Calculated properties

Crystal, Space group, System, Method, Result
YNi2B2, Fddd, -1% uniaxial strain along [001], r2SCAN+SOC, N(E) within ~0.2 eV of E_F 0.481 states/eV per atom
orthorhombic RhCo2Ni, Pmm2, +1.5% isotropic strain within the (001) plane, DFT-PBEsol, N(E) within ~0.2 eV of E_F 1.038 states/eV per atom; avg. Fermi velocity v_F 2.815 10⁵ m/s; spin polarisation near the Fermi level -39.78 %; largest single-site spin moment (m_max) 1.789 Bohr magnetons; magnetocrystalline anisotropy per atom (positive favours an easy axis over an easy plane) -0.018 meV/atom; magneto-crystalline anisotropy energy (MAE) per volume (positive values favour an easy axis) -0.255 MJ/m³